DFT results

When BiFeSrBaO6 (F-43m) ([110] axis strained uniaxially by +0.5%) is calculated with PET-OMat-S (machine-learned potential) (remark: not the ground state; doubtful), the strain energy is 0.195 meV per atom and the axial stress under uniaxial loading (tensile positive) is 0.866 GPa.
When Zn4As2S (P4/mmm) is calculated with GGA-PBE, the volume per atom is 19.8 Å³ per atom.
When HfTi2VO8 (P-4m2) is calculated with WC, the total magnetic moment per atom is 0.08 μB per atom.
When BiKO2 (R-3m) (at 10 GPa) is calculated with GGA-PBE, the lowest zone-centre optic mode frequency (negative when imaginary) is 58.69 cm-1.